Simulation summary

When La2Ag4Zn3Ga [P-4m2] is calculated with DFT (r2SCAN), the nearest neighbours (Ag–Zn) is 2.55 Å, the nearest neighbours (Ag–Ga) is 2.62 Å and the nearest neighbours (La–Ag) is 3.35 Å.